{"formula": "intermediate in the aqueous oxidation of the Si-Si bond of Si(NH2)3-SiH3 (a cluster model of silicon-rich nitride) by H2O2", "case": "3 further explicit waters, etchant at 1 mol/L, multistep oxidation; at this point: adduct", "xc": "ωB97M-V/SMD//B3LYP-D4", "Si-Si Wiberg bond order (bond to the leaving group)": 0.86, "intrinsic atomic orbital charge on the central Si [e]": 1.38, "intrinsic atomic orbital charge on the leaving Si [e]": 0.27, "Si-O Wiberg bond order (new bond)": 0.54}